Simulation summary

r²SCAN run on Ge2SbAsSe2 [P3m1] finished: formation enthalpy = -0.1 eV/atom
HSE06+D3 run on Ga2Te5 [I4/m] finished: formation enthalpy = -0.3 eV/atom
r²SCAN+rVV10 run on SnCu4 [R-3m] finished: formation enthalpy = 0.0 eV/atom
r²SCAN run on Zr2YN3 [P4/nmm] finished: formation enthalpy = -1.9 eV/atom
r²SCAN run on ThLa2Si6CN10 [Cmm2] finished: formation enthalpy = -1.4 eV/atom
r²SCAN run on SnCdAg2Se4 [Pc] finished: formation enthalpy = -0.4 eV/atom; vs observed: SnCdAg2Se4 (orthorhombic, Cmc21): formation enthalpy -300.8 kJ/mol (298 K, EMF)
r²SCAN run on VCsN2 [C2/c] finished: formation enthalpy = -0.8 eV/atom
vdW-DF-cx run on NbTa3S8 [Imm2] finished: formation enthalpy = -1.1 eV/atom
r²SCAN+U run on LiNiPO4 [Cmcm] finished: formation enthalpy = -2.3 eV/atom
r²SCAN run on NaP3 [C222_1] finished: formation enthalpy = -0.3 eV/atom
r²SCAN+rVV10 run on SnPbLi2Te3 [R-3m] finished: formation enthalpy = -0.7 eV/atom
r²SCAN run on SiO2 [R-3c] finished: formation enthalpy = -3.0 eV/atom; vs observed: SiO2 (α-quartz, P3121): formation enthalpy -217.75 kcal/mol, or -3.1475 eV/atom (298 K, fluorine bomb calorimetry)
optB86b-vdW run on AlS [R-3m] finished: formation enthalpy = -0.9 eV/atom
r²SCAN run on YI3 [R-3c] finished: formation enthalpy = -1.6 eV/atom; vs observed: YI3 (R-3): formation enthalpy -147.4 kcal/mol (298 K)
HSE run on Pt2ZnS3 [I-4m2] finished: formation enthalpy = -0.7 eV/atom
r²SCAN run on Y2Zr2N3 [C2/m] finished: formation enthalpy = -1.7 eV/atom